Computed values

TASK on r²SCAN geometries run on F-43m InP containing 3.1×10²⁰ cm⁻³ of Pb_In defects (1.56% of In sites), periodic array of neutral dopants, at the undoped r2SCAN+rVV10 lattice, no spin-orbit coupling (remark: not checked against measurements) finished: calculated EC − EV of the undoped host = 1.814 eV, calculated energy gap between the highest occupied and lowest unoccupied bands of the doped cell on the k-point mesh = 0.092 eV
HSE06 on r²SCAN geometries run on rutile GeO2 (P42/mnm) doped with Ce on 4.17% of the Ge sites (1.5×10²¹ cm⁻³), periodic array of neutral dopants, at the undoped r2SCAN lattice, site symmetry mmm, no spin-orbit coupling (remark: not checked against measurements) finished: calculated EC − EV of the undoped host = 3.720 eV
HSE06 on r²SCAN geometries run on GaAlAs2 (space group P-4m2) with 6.25% of the As atoms replaced by O (1.4×10²¹ cm⁻³), ordered alloy, periodic array of neutral dopants, at the undoped r2SCAN lattice, site symmetry mm2, no spin-orbit coupling (remark: not checked against measurements) finished: calculated EC − EV of the undoped host = 1.824 eV
TASK on r²SCAN geometries run on zirconium-doped α-Ga2O3 (R-3c), 6.25% Ga-site substitution, 2.6×10²¹ cm⁻³, periodic array of neutral dopants, at the undoped r2SCAN lattice, no spin-orbit coupling (remark: not checked against measurements) finished: calculated EC − EV of the undoped host = 4.581 eV
LAK on r²SCAN geometries run on SrTiO3 in the cubic Pm-3m structure with 2.08% of the O atoms replaced by Cl (1.0×10²¹ cm⁻³), periodic array of neutral dopants, at the undoped r2SCAN lattice, no spin-orbit coupling (remark: not checked against measurements) finished: calculated EC − EV of the undoped host = 2.494 eV
LAK on r²SCAN+rVV10 geometries run on γ-polytype InSe (R3m) where Zn occupies 6.25% of the In sites, dopant density 1.1 × 10²¹ cm⁻³, bulk layered crystal, periodic array of neutral dopants, site beside 3 Se and 1 In (in its layer's lower half, along z), at the undoped r2SCAN+rVV10 lattice, site symmetry 3m, no spin-orbit coupling (remark: not checked against measurements) finished: calculated EC − EV of the undoped host = 1.152 eV
TASK on r²SCAN+rVV10 geometries run on 2H-MoS2 (P63/mmc) with Se on 2.08% of the S sites (7.7×10²⁰ cm⁻³), bulk layered crystal, periodic array of neutral dopants, at the undoped r2SCAN+rVV10 lattice, no spin-orbit coupling (remark: not checked against measurements; the band edge that is followed isn't the host's outermost in this method) finished: calculated EC − EV of the undoped host = 1.225 eV
r²SCAN run on 4H polytype of SiC (P6₃mc) in which magnesium occupies 1.56% of the carbon sites (7.6×10²⁰ dopants per cm³), periodic array of neutral dopants, site beside 4 Si (hexagonal), at the undoped r2SCAN lattice, site symmetry m, no spin-orbit coupling (remark: not checked against measurements) finished: calculated EC − EV of the undoped host = 2.605 eV